DFT results

Calculations on SiCl4/iPr-dad-covered CoSi2(111) (Si-terminated, 0.7 iPr-dad/nm²) (1.49 nm² cell, iPr-dad: 1,4-diisopropyl-1,4-diazabutadiene) with rev-vdW-DF2 yield a Bader charge on the adsorbate (net) of -0.06 e, a change in surface work function after adsorption of 0.07 eV and a wavenumber of the stiffest harmonic adsorbate mode of 584 cm-1.
With HSE, we obtain for oxygen-site carbon complexed with oxygen-site carbon (C_O–C_O) in orthorhombic HfO2 (hafnium oxide) (Pca2_1) (charge +1, spin 1/2, on the O site with 4 Hf at a mean 2.18 Å and the O site with 4 Hf at a mean 2.18 Å, about C1 symmetry, nucleus: O with 3 Hf at 2.05 to 2.12 Å, 2.7 Å from the atom with the most spin) (remark: the electron may be partly the host's own) a ¹⁷O HFC principal value A_ii (lowest in magnitude) of -4.47 MHz, a principal component of A(¹⁷O) with the second-largest magnitude of -4.83 MHz, a principal component of A(¹⁷O) with the largest absolute value of -16.7 MHz and a core spin-polarisation contribution to A_iso(¹⁷O) of 2.79 MHz.